Calculated properties

compound	space group	case	theory	remark	result
tantalum disulphide	-	ultrathin sheet, +3% biaxial strain in its plane	LDA	-	DOS within ~0.2 eV of E$_{F}$ 0.558 states/eV per atom; strain energy 20.55 meV atom⁻¹; mean normal membrane stress (tension positive) 3.323 N/m
MnCuTe$_{2}$	#123	-	r2SCAN	doubtful	DOS within ~0.2 eV of E$_{F}$ 0.376 states/eV per atom; average electron speed at the Fermi level 7.763 10⁵ m/s
Fe$_{3}$CoB$_{4}$	#6	+2% uniaxial strain along [001]	BLYP	-	DOS within ~0.2 eV of E$_{F}$ 0.663 states/eV per atom; near-E$_{F}$ spin polarization -66.39 %; max. atomic spin moment m$_{s}$ 1.358 μ_B
NbWO$_{4}$	#187	-	LDA	-	DOS within ~0.2 eV of E$_{F}$ 0.425 states/eV per atom
ordered Si$_{2.5}$Ge$_{0.5}$C$_{2}$	#119	+0.5% uniaxial strain along [001]	PBEsol	-	DOS within ~0.2 eV of E$_{F}$ 0.131 states/eV per atom; strain energy 0.292 meV atom⁻¹; uniaxial stress σ (positive in tension) 1.276 GPa
Co$_{2}$PdGe	#225	-	r2SCAN	-	DOS within ~0.2 eV of E$_{F}$ 0.835 states/eV per atom; average electron speed at the Fermi level 3.388 10⁵ m/s; near-E$_{F}$ spin polarization -56.35 %; max. atomic spin moment m$_{s}$ 1.562 μ_B
dicobalt silicide	#194	-	rev-vdW-DF2	-	DOS within ~0.2 eV of E$_{F}$ 0.897 states/eV per atom
WAl$_{2}$	#225	-	WC	-	DOS within ~0.2 eV of E$_{F}$ 1.161 states/eV per atom; average electron speed at the Fermi level 3.747 10⁵ m/s
Co3NiSi4	R3	-	PBE	-	DOS within ~0.2 eV of E$_{F}$ 0.401 states/eV per atom
molybdenum mononitride	#139	-	optB88-vdW	-	DOS within ~0.2 eV of E$_{F}$ 0.489 states/eV per atom; energy per atom referenced to the P63mc structure 271.5 meV atom⁻¹
Zr$_{2}$Ta$_{3}$C$_{5}$	#12	-	PBE	-	DOS within ~0.2 eV of E$_{F}$ 0.291 states/eV per atom
ZrPtSe$_{3}$Te	-	ultrathin sheet, -2% biaxial strain in its plane	PBE	-	DOS within ~0.2 eV of E$_{F}$ 0.286 states/eV per atom